compound; space group; case; experiment; method; remark; result
Sn2HfSiO8; Cmmm; -; -; r2SCAN+rVV10; -; theoretical E_g^dir 3.029 eV
Sr4SbBiO; I4mm; -; -; r2SCAN+D3(BJ); -; electron effective mass m* 0.24 m_e
O1-NiO2; -; -; -; rVV10; doubtful: it relaxed to a cell whose proportions differ from the given one's by over 8%; wavenumber of the lowest-lying optical phonon at the Brillouin zone centre (negative if imaginary) 472.2 cm-1
trigonal Cd1 Ge1 O6 Te1; P312; -; -; DFT (PBEsol); -; volume 12.0 Å^3/atom
hexagonal Al1 Ti1; P63/mmc; -; Al1 Ti1 (γ, P4/mmm): bulk modulus = 111 GPa; DFT (PBEsol); -; bulk modulus 112 GPa
cubic B1 C4 Cu1 N4; P-43m; +2.4% (111) biaxial strain; -; DFT (PBEsol); -; "strain energy 3.579 meV per atom; mean in-plane normal stress in the tension-positive convention 1.674 GPa"
tetragonal Co3 Ge4 Ir1 La4; I-42m; -; -; DFT (PBEsol); -; bulk modulus 69 GPa
AgCuHfSe3; Cmcm; -; -; DFT (PBEsol); -; volume 19.8 Å^3/atom
trigonal Mg1 Sb2 Sr2; P-3m1; -; -; DFT (PBEsol); -; volume 33.5 Å^3/atom
rhombohedral Mg3 Se2 Te3 Zn2; R3m; +2% (10-10) biaxial strain; -; DFT (PBEsol); -; strain perpendicular to the (10-10) plane -1.818 %
trigonal Au1 Co1 Pd1 Sn2; P3m1; -; -; MS1; -; volume 17.7 Å^3/atom
orthorhombic Cu1 Mg3 Sr6 Zn2; Cmmm; -; -; hybrid DFT (HSE06); -; bulk modulus 22 GPa
cubic Au1 Cu4 Rh1; F-43m; -; -; optB86b-vdW; -; formation energy 0.06 eV atom⁻¹
TaTiGe; I4/mmm; -; -; SevenNet-l3i5 (machine-learned potential); -; "elastic modulus C44 75.10 GPa; ν_H 0.349; v_L (polycrystal) 5.145 km/s; transverse acoustic velocity v_T in polycrystalline form 2.478 km/s; Debye temperature from elastic constants 327.8 K"
orthorhombic C1 N3 Nb2 Zr2; Cmmm; -; -; hybrid DFT (HSE06); -; theoretical band gap 0.00 eV
monoclinic Al1 Ga2 N1 O7; Cm; -; -; DFT (PBEsol); doubtful; electron effective mass m* 7.12 m_e
tetragonal Ca2 F1 In1 O3; P4/nmm; -; -; DFT (r2SCAN); without LO-TO splitting; highest optical phonon frequency at Γ 702 cm-1
monoclinic As2 Bi1 Ge2 Mg2 P1; C2; -; -; MACE-MPA-0+D3(BJ) (machine-learned potential); -; bulk modulus 54 GPa
hexagonal C2 Zr1; P6/mmm; -; -; rSCAN; -; formation energy 0.66 eV atom⁻¹
HfZrTiS6; P312; -; -; DFT (r2SCAN); -; theoretical band gap 0.81 eV
rhombohedral ordered PbSe0.8Te0.2; R-3m; under 6 GPa pressure; -; hybrid DFT (HSE06); -; volume 27.5 Å^3/atom
monoclinic Bi2 Nb1 O8 Ta1; P2; -; -; optPBE-vdW; -; "v_L (polycrystal) 4.633 km/s; transverse acoustic velocity v_T in polycrystalline form 2.460 km/s; Debye temperature from elastic constants 341.7 K"
tetragonal Ge1 Mg2 Pb1 Sb4; I-4; -; -; BLYP; -; volume 37.5 Å^3/atom
BaSiP2O8; C2/m; -2% uniaxial strain along [010]; -; PET-OMAD-S+D3(BJ) (machine-learned potential); -; "strain energy 3.880 meV per atom; applied uniaxial stress (σ > 0 for tension) -5.084 GPa"